DFT results

At the DFT (r2SCAN) level, an O atom (bonded to 3 In and 1 Ga; 3.69 Å from the defect) at interstitial H (charge -1; as H on metal; nearest metals In at 1.8 Å, Ga at 2.0 Å, Zn at 2.0 Å, Ga at 2.8 Å and Ga at 3.1 Å) in amorphous InGaZnO_x (In/Ga/Zn molar ratio 3/2/1) (remark: not checked against measurements; a learned potential made the glass; usually not the lowest form at this charge; without the cell's charged background, about 0.2 eV higher per unit of positive charge; with the core hole its sign may differ) shows an O 1s binding energy shift without final-state effects, relative to the O average in the defect-free film of 0.26 eV and an initial-state O 1s core-level binding energy shift relative to the same atom in the defect-free structure of -0.06 eV.

At the LAK on r2SCAN geometries level, an O atom (bonded to 1 In and 2 Ga; 2.86 Å from the defect) at an O vacancy holding one H (charge +1; as H on metal; the missing O was bonded to 3 In and 1 Zn; nearest metals In at 2.0 Å, Zn at 2.0 Å, In at 2.3 Å, In at 2.4 Å and Ga at 3.2 Å) in amorphous In-Ga-Zn oxide (In:Ga:Zn = 2:1:1) (remark: such values missed their lab check; a learned potential made the glass) shows a ¹⁷O quadrupole coupling C_Q (eQV_zz/h) of 5.09 MHz.

At the r2SCAN+rVV10 level, the band of the C-C stretch of CH bonded to two C (mixed with the bend of CH bonded to two C and Co; the highest in wavenumber of 4 such; 2 modes per cell) at the reacting site after the step aniline → NHPh* + H* (aniline dissociates at a bond to H) on pristine Co(0001) (A_cell = 0.8 nm²) (remark: not checked against measurements; the product may have lower forms) shows a per-cell infrared absorption intensity for light polarized normal to the surface of 1.2 km/mol.

According to DD-r2SCAN + one-dimensional multiphonon theory with HSE06 coupling, the Ti–H complex (Ti_Hf–H_i) in monoclinic hafnium oxide (#14) (net magnetization 0 μB (q = -1), 1 μB (q = -2), metastable geometry for q = -2) (remark: one charge is never the lowest (negative U); the pair isn't bound at some charges; such values missed their lab check badly, and real capture can be far faster) has a direct multiphonon-emission cross section for conduction-band electron capture at 300 K, q = -1 of 6.5e-18 cm².

According to rev-vdW-DF2//r2SCAN+rVV10, the reaction I(g) → I(surface) on I-covered W(110) at a coverage of 7.1 I atoms/nm², starting from the clean surface (A = 0.85 nm² per surface cell) (remark: r2SCAN+rVV10 missed its lab check) has a mean differential reaction energy over the range from zero to this coverage of -3.22 eV.

At the DFT (r2SCAN) level, a Ga atom (bonded to 4 O; 3.68 Å from the defect) at an O vacancy (charge +2; the missing O was bonded to 2 Ga and 1 Zn; nearest metals Ga at 2.0 Å, Ga at 2.1 Å, Zn at 2.1 Å, Ga at 2.2 Å and Ga at 3.2 Å) in amorphous Ga-Zn oxide (Ga:Zn = 1:1) (remark: such values missed their lab check; a learned potential made the glass; includes a lasting rearrangement of the glass) shows a nuclear quadrupole coupling constant C_Q of ⁷¹Ga of -14.0 MHz and an EFG asymmetry parameter η of 0.14.

According to PBEsol on HSE06 geometries, a Si dangling bond (backed by two Si and one Ge, a centre of the Pb family) (charge 0; spin moment 1 μB; 0.9 Å into the Si0.5Ge0.5 from the interface; nearest its centre are Si at 0.0 Å, Si at 2.3 Å and Si at 2.3 Å) in a stack of SiO2 on Si0.5Ge0.5(001) pseudomorphic to Si (remark: atoms' shifts narrowly missed their lab check; one small model of the interface; the alloy is an ordered stand-in) has an initial-state shift in the 1s binding energy of one oxygen atom caused by the defect centered 4.0 Å away of -0.03 eV, an initial-state shift in the 1s binding energy of one oxygen atom caused by the defect centered 4.1 Å away of -0.03 eV, an initial-state shift in the 2p binding energy of one silicon atom caused by the defect centered 4.1 Å away of -0.02 eV and an initial-state shift in the 1s binding energy of one oxygen atom caused by the defect centered 4.3 Å away of -0.02 eV.

At the PBEsol ΔSCF on r2SCAN+rVV10 geometries level, a Cl atom (bonded to Ti of the surface) of reacted SiHCl3 (split into Cl2HSi (on O and Ti) and Cl (on Ti)) on bare anatase TiO2(101) (coverage 0.86 per nm²) (remark: not checked against measurements; other products may be lower) shows a Cl 2p3/2 binding energy shift relative to Cl bonded to Si in gas-phase SiHCl3 of -3.34 eV.

At the r2SCAN molecular dynamics level, the recoil ejection of Ge from the surface of bare Ge(100), with buckled dimers (p(2×2)) (kick 50° from the outward normal at a random open azimuth to the Ge atom, which has 3 Ge-Ge bonds to the surface and is outermost, 1.28 nm² cell at 0 K, one trajectory after a recoil of 11.08 eV) shows a maximum restoring force on the Ge atom of 2.40 eV/Å, a vertical distance risen by Ge at the point of strongest force of 0.84 Å, a polar emission angle as the Ge comes clear of the surface of 76 degrees, an E_kin,∥(Ge) on clearing the surface of 5.33 eV, a lattice kinetic energy as the departing Ge atom clears the slab of 0.23 eV and a largest displacement of any substrate atom when the germanium atom breaks free of the surface of 0.74 Å.

At the r2SCAN ΔSCF on HSE06 geometries level, a Zr atom (bonded to 7 O at 1.97 to 2.55 Å; 2.8 Å from the defect's centre; 2.9 Å into the amorphous ZrO2 from the interface) at interstitial H (charge +1; 4.6 Å into the amorphous ZrO2 from the interface) in a stack of amorphous ZrO2 on an amorphous SiO2 substrate (remark: atoms' shifts narrowly missed their lab check; one small model of the interface) shows a ΔEB(Zr 3d) relative to the same atom in the defect-free system of 0.42 eV.

According to DFT (LDA), perovskite BaTiO3 with 2 Ca for Ba and 2 Hf for Ti in 8 formula units (one quasi-random cell, stress-free, space group Cm, pseudocubic axes a ≤ b ≤ c) (remark: not checked against measurements) has a lattice constant a of 3.941 Å, a cell length b of 3.941 Å, a c-axis lattice constant of 4.047 Å, a V per formula unit of 62.86 Å^3, a mean interoctahedral B–X–B bond angle of 170.5 degrees and a greatest deviation of any interaxial angle from 90° of 0.2 degrees.

According to RPBE//rev-vdW-DF2, the reaction SiH2Cl2* → SiHCl2* + H* on Si-terminated PtSi(011) (axes b < a < c) precovered with 17.7 Pt per nm² (1.58 nm² cell) (remark: it binds differently on the clean surface) has a transition-state energy relative to that on the clean surface, both referenced to the gas phase of -0.23 eV.